Calculations on V_O defect in amorphous InGaZnO4 generated with a cooling rate of 270 K/ps (168-atom cell, configuration 1) with HSE06 (relaxed in HSE06) + transition-state theory with r2SCAN prefactors (remark: a learned potential made the glass; not checked against measurements; the highest saddle's energy is only estimated; corrected for the glass's own relaxation) yield an activation energy of the defect's diffusivity (charge +2, 100 to 400 °C) of 1.60 eV and a log10 of the diffusivity's Arrhenius prefactor in cm²/s (charge +2, 100 to 400 °C) of -0.3.
Calculations on the reaction Si-N + HF → Si-F + H-N of one molecule with one Si-N bond in a-SiN:H with 20 at.% H (Si44N62H26 model) (attack on Si bonded to 4 N, cleaving one typical 1.76 Å bond to N that links 3 Si, at 120° and 122° to that bond) with PBE0-D3(BJ) on r2SCAN+rVV10 geometries (remark: barely checked against measurements; the glass is a bond-switching model; probably about 0.2 eV too low, to judge by coupled cluster on molecules; the highest of 2 saddles; the attacked bond doesn't fully break; a higher saddle may lie on the way) yield a transition-state energy (relative to the free gas and the empty glass) of 0.69 eV and an activation barrier (from the molecule's lowest state beside the bond) of 0.99 eV.
Calculations on a C atom (bonded to 3 H and C) of intact adsorbed acetic acid on bare Si(100), with buckled dimers (p(2×2)) (coverage 0.85 per nm²) with PBEsol ΔSCF on r2SCAN+rVV10 geometries yield a core-level C 1s binding energy (from the vacuum level of the adsorbate-free surface, calibrated to one measured line) of 289.43 eV.
Calculations on a Ga atom (neighbours O at 1.89, 1.91, 1.95, 1.95 and 1.99 Å; nearest metal In at 2.98 Å) in amorphous mixed oxide of indium, gallium and zinc in the atomic proportions 10:1:1 (defect-free, melt-quenched sample 2) with LAK ΔSCF on r2SCAN geometries (remark: not checked against measurements; a learned potential made the glass) yield a core-level Ga 2p binding-energy shift (relative to its element's mean in the defect-free film) of 0.02 eV.
With LDA, we obtain for wurtzite GaN with Mg on 16.7% of the cation sites and Nb on 8.33% of the cation sites (stress-free, one quasi-random Ga36Mg8Nb4N48 cell) (remark: not checked against measurements) a static permittivity perpendicular to c (at fixed strain) of 10.74 and a static permittivity along c (at fixed strain) of 12.14.
With HSE06, we obtain for P on O's site in β-Ga2O3 [C2/m] (charge 0, spin 1/2, on the O site with 3 Ga at a mean 1.91 Å, about Cs symmetry, nucleus: Ga with 3 O at 1.83 to 1.84 Å and 1 P at 2.20 Å, 2.2 Å from the atom with the most spin) (remark: this charge is never the stable one; the isotropic part lacks core polarization) an isotropic ⁶⁹Ga hyperfine coupling a of -54.5 MHz and an axial ⁶⁹Ga hyperfine coupling b (A∥ = a + 2b) of 4.25 MHz.
With ωB97M-V/SMD//B3LYP-D4, we obtain for Si–O bond cleavage in Si(OSiH3)F2-OSiH3 (a cluster model of SiO2) by HCl in aqueous solution (3 more waters included explicitly, 1 mol dm⁻³ etchant with its components already associated, proceeds associatively) (remark: this method missed its lab check) a Gibbs energy of the product complex relative to the separated reactants (25 °C) of 66.6 kJ/mol.
Calculations on C at the Σ5 (310)[001] symmetric tilt grain boundary in bcc Mo (interstitial, 1.27 solute atoms per nm²) with r²SCAN yield a shortest C-Mo distance of 2.21 Å, a Bader charge of the C solute of -1.52 e and an expansion normal to the boundary, relative to the clean one of 0.04 Å.